Computed values

According to DFT-LDA, Cs2H2Te (space group #15) (+2% isotropic strain within the (010) plane) has a theoretical E_g of 2.47 eV.